When gaseous SiF(OMe)2 (name: fluorodimethoxosilicon) is calculated with ωB97M-V without VV10//ωB97X-D3(BJ) (remark: not checked against measurements), the mean static electronic polarizability volume α′ is 9.21 Å^3. When gaseous InMe(NCO) (name: (isocyanato)(methyl)indium) is calculated with ωB97M-V without VV10//ωB97X-D3(BJ) (remark: not checked against measurements), the mean static electronic polarizability volume α′ is 12.1 Å^3. When gaseous Ni(NH3) (name: amminenickel) is calculated with ωB97M-V without VV10//ωB97X-D3(BJ) (remark: not checked against measurements; a ground state's spin is unsure; spin-contaminated), the mean static electronic polarizability volume α′ is 14.4 Å^3. When gaseous TaCl4(dmae) (name: tetrachloro(2-dimethylaminoethoxo)tantalum) is calculated with ωB97M-V without VV10//ωB97X-D3(BJ) (remark: not checked against measurements), the mean static electronic polarizability volume α′ is 23.8 Å^3. When gaseous WMe3 (name: trimethyltungsten) is calculated with ωB97M-V without VV10//ωB97X-D3(BJ) (remark: not checked against measurements), the mean static electronic polarizability volume α′ is 13.4 Å^3. When gaseous GeCl3(NHtBu) (name: (tert-butylamino)trichlorogermane) is calculated with ωB97M-V without VV10//ωB97X-D3(BJ) (remark: not checked against measurements), the mean static electronic polarizability volume α′ is 19.0 Å^3. We ran ωB97M-V without VV10//ωB97X-D3(BJ) on gaseous SiMe(NH2) (name: amido(methyl)silicon) (remark: not checked against measurements) and found that its mean static electronic polarizability volume α′ is 8.50 Å^3. We ran ωB97M-V without VV10//ωB97X-D3(BJ) on gaseous ZnEt2(PMe3) (name: diethyl(trimethylphosphine)zinc) (remark: not checked against measurements) and found that its mean static electronic polarizability volume α′ is 21.4 Å^3. We ran ωB97M-V without VV10//ωB97X-D3(BJ) on gaseous CF2CFCF2 (name: pentafluoroallyl radical) (remark: not checked against measurements) and found that its mean static electronic polarizability volume α′ is 6.61 Å^3. When gaseous MoO2Cl(NEtMe) (name: chloro(ethylmethylamido)dioxomolybdenum) is calculated with ωB97M-V without VV10//ωB97X-D3(BJ) (remark: not checked against measurements), the mean static electronic polarizability volume α′ is 15.9 Å^3. We ran ωB97M-V without VV10//ωB97X-D3(BJ) on gaseous NbF5(CO) (name: carbonylpentafluoroniobium) (remark: not checked against measurements) and found that its mean static electronic polarizability volume α′ is 8.03 Å^3. We ran ωB97M-V without VV10//ωB97X-D3(BJ) on gaseous InBr3(py) (name: tribromo(pyridine)indium) (remark: not checked against measurements) and found that its mean static electronic polarizability volume α′ is 24.6 Å^3. When gaseous Mo(MeCp)(NO) (name: (methylcyclopentadienyl)(nitrosyl)molybdenum) is calculated with ωB97M-V without VV10//ωB97X-D3(BJ) (remark: not checked against measurements; a ground state's spin is unsure), the mean static electronic polarizability volume α′ is 18.7 Å^3. We ran ωB97M-V without VV10//ωB97X-D3(BJ) on gaseous BMe(OMe) (name: methoxo(methyl)boron) (remark: not checked against measurements) and found that its mean static electronic polarizability volume α′ is 7.76 Å^3. We ran ωB97M-V without VV10//ωB97X-D3(BJ) on gaseous InMe3(CO) (name: carbonyltrimethylindium) (remark: not checked against measurements) and found that its mean static electronic polarizability volume α′ is 13.7 Å^3. We ran ωB97M-V without VV10//ωB97X-D3(BJ) on gaseous CClI3 (name: chlorotriiodomethane) (remark: not checked against measurements) and found that its mean static electronic polarizability volume α′ is 19.0 Å^3. We ran ωB97M-V without VV10//ωB97X-D3(BJ) on gaseous CrOF (name: fluorooxochromium) (remark: not checked against measurements) and found that its mean static electronic polarizability volume α′ is 5.38 Å^3. We ran ωB97M-V without VV10//ωB97X-D3(BJ) on gaseous Li(MeCp) (name: (methylcyclopentadienyl)lithium) (remark: not checked against measurements) and found that its mean static electronic polarizability volume α′ is 11.8 Å^3. When gaseous Hf(SH)4 (name: tetrakis(sulfanyl)hafnium) is calculated with ωB97M-V without VV10//ωB97X-D3(BJ) (remark: not checked against measurements), the mean static electronic polarizability volume α′ is 19.1 Å^3. When gaseous ZnCl(dmp) (name: chloro(3-dimethylaminopropyl)zinc) is calculated with ωB97M-V without VV10//ωB97X-D3(BJ) (remark: not checked against measurements), the mean static electronic polarizability volume α′ is 16.0 Å^3. When gaseous SiHFBrI (name: bromofluoroiodosilane) is calculated with ωB97M-V without VV10//ωB97X-D3(BJ) (remark: not checked against measurements), the mean static electronic polarizability volume α′ is 11.9 Å^3. We ran ωB97M-V without VV10//ωB97X-D3(BJ) on gaseous W(PF3) (name: (trifluorophosphine)tungsten) (remark: not checked against measurements; a ground state's spin is unsure) and found that its mean static electronic polarizability volume α′ is 13.6 Å^3. When gaseous TaCl2I (name: dichloroiodotantalum) is calculated with ωB97M-V without VV10//ωB97X-D3(BJ) (remark: not checked against measurements; a ground state's spin is unsure), the mean static electronic polarizability volume α′ is 16.2 Å^3. When gaseous PtOBr (name: bromooxoplatinum) is calculated with ωB97M-V without VV10//ωB97X-D3(BJ) (remark: not checked against measurements; a ground state's spin is unsure; spin-contaminated), the mean static electronic polarizability volume α′ is 9.56 Å^3.